Simulation summary

BaNi4O8 (space group R-3m), W substituting for Ni (site 1 of 2), 25% W by r2SCAN+rVV10 (remark: doubtful: the average over energy may be far from the value at the Fermi level itself, and can even change the other way) => D(E) averaged from about 0.4 eV below to about 0.4 eV above EF 0.235 states/eV per atom, spin polarisation in the vicinity of the Fermi level 97.81 %
tetragonal AgLaOSe (space group #129), (1 0 0) slab, t_film = 10.2 Å by HISS => E_vac − E_CBM 2.40 eV